Crystal; Space group; Method; Remark; Result
Fe2SiGe; P4/mmm; DFT-r2SCAN; -; "shear modulus (VRH average) 85.84 GPa; E_Hill 229.8 GPa; FeSi–FeGe mixing energy (Pm-3m endmembers as reference) 43.06 meV per atom; Hill-averaged Poisson ratio 0.339; longitudinal sound speed in the polycrystalline material 6.603 km s⁻¹; polycrystalline shear wave velocity 3.261 km s⁻¹"
trigonal Co3PtNi2; P3m1; PET-OMat-S (machine-learned potential); without LO-TO splitting; top zone-centre optical mode 282 cm⁻¹